Simulation summary

With PBEsol, we obtain for NbNi (space group P4/mmm) (on the lattice of VNi) a near-Fermi-level density of states (DOS, window half-width ≈ 0.2 eV) of 0.605 states/eV per atom, a mean Fermi velocity ⟨v_F⟩ of 5.824 10⁵ m/s and a largest atomic spin magnetic moment of 0.000 μ_B.

Calculations on Au2Ca2PSb (space group P3m1) (at 2 GPa) with HSE06 yield a near-Fermi-level density of states (DOS, window half-width ≈ 0.2 eV) of 0.044 states/eV per atom.